Simulation summary

Calculations on a H-for-O substitution in a-Al2O3 with DFT-HSE06 (remark: this method missed its lab check; a learned potential made the glass; only 2 of 6 sites gave a value) yield a trap level σ over sites (vertical transition 0 → -1, energies from E_v) of 0.35 eV.